Simulation summary

crystal & space group & system & functional & remark & result \\
\hline
MnTa₂Se₄ & C2/m & at 600 K & r²SCAN & - & third-order force as a percentage of the second-order force for classical thermal displacements 22; percent of heat-carrying phonon scattering due to four-phonon processes 11; coherence contribution to lattice thermal conductivity in percent 10 \\
V₄Al₂₃ & P6₃/mmc & at 600 K & r²SCAN & metallic, and in good metals electrons carry most of the heat; the lattice part leaves out scattering by electrons, so may be too high & phononic part of the thermal conductivity 2.2 W m⁻¹ K⁻¹; κ_lat without phonon-isotope scattering 2.2 W m⁻¹ K⁻¹; lattice thermal conductivity at a grain size of 100 nm 1.9 W m⁻¹ K⁻¹; lattice component of thermal diffusivity 0.85 mm²/s; constant-volume heat capacity 2.54 MJ/(m³ K); heat-capacity-weighted anharmonic linewidth-to-frequency ratio in percent 2.8 \\
Li₄Be₃(PO₄)₃Cl & P-43n & holes in the valence band & r2SCAN + spin-orbit coupling & The holes are so heavy that they may hop rather than move in bands, which the calculation assumes & Seebeck coefficient S at T = 600 K and doping concentration 1e+18 cm⁻³ 880 uV/K; Seebeck coefficient S at T = 600 K and doping concentration 1e+19 cm⁻³ 682 uV/K; Seebeck coefficient S at T = 600 K and doping concentration 1e+20 cm⁻³ 484 uV/K; Seebeck coefficient S at T = 600 K and doping concentration 1e+21 cm⁻³ 284 uV/K \\
AgCuVO4 & Pnma & - & r²SCAN & - & V rms displacement from equilibrium along a, ⟨u_a²⟩^(1/2), at 298 K 0.074 Å; r.m.s. amplitude of vibration of vanadium parallel to the b axis at 298 K 0.085 Å; √⟨u_c²⟩ of V at 298 K 0.083 Å; O rms displacement from equilibrium along a, ⟨u_a²⟩^(1/2), at 298 K 0.108 Å; r.m.s. amplitude of vibration of oxygen parallel to the b axis at 298 K 0.111 Å; √⟨u_c²⟩ of O at 298 K 0.109 Å \\
CaIn₂SnO₆ & R3 & - & r²SCAN & - & √⟨u_c²⟩ of O at 298 K 0.082 Å; rms displacement of O perpendicular to c at 298 K 0.076 Å \\
PdSnS₃ & C2/m & - & r2SCAN and r2SCAN+rVV10 & - & high-frequency dielectric constant ε∞ 7.45; ionic dielectric constant ε_ion 1.52; refractive index (RI) 2.73; birefringence magnitude 0.675; below-bandgap Fresnel reflectance 0.215; electronic polarizability αe 19.0 Å³ per formula unit \\
Ba2Mg2Sb3 & C2/m & - & HSE06 + spin-orbit coupling & - & largest principal value of the undoped σ/τ tensor at 600 K 0.022 ×10¹⁸ per Ω m s; largest principal value of the undoped σ/τ tensor at 900 K 0.30 ×10¹⁸ per Ω m s; second-largest eigenvalue of the σ/τ tensor at zero doping and 600 K 0.010 ×10¹⁸ per Ω m s; second-largest eigenvalue of the σ/τ tensor at zero doping and 900 K 0.13 ×10¹⁸ per Ω m s; σ3/τ (undoped, 600 K) 0.0018 ×10¹⁸ per Ω m s; σ3/τ (undoped, 900 K) 0.023 ×10¹⁸ per Ω m s \\
BaMg₂O₃ & Immm & electrons as charge carriers & HSE06 + spin-orbit coupling & - & maximum PF/τ at 300 K 4.1 ×10¹⁰ W/(m K² s); maximum PF/τ at 600 K 13 ×10¹⁰ W/(m K² s); maximum PF/τ at 900 K 25 ×10¹⁰ W/(m K² s) \\